barium manganese cobalt phosphide (BaMnCoP₂), (100)-oriented slab, about 8 Å thick, with Ti for the outermost Mn
functional: r2SCAN
net spin moment: 0.44 μ_B/atom